Computed values

r2SCAN0 run on ordered CdSiP₀.₅As₁.₅ in #5 finished: cell volume per atom = 22.9 Å3/atom
r2SCAN run on Ca3V2O7 in I4/mmm finished: cell volume per atom = 11.3 Å3/atom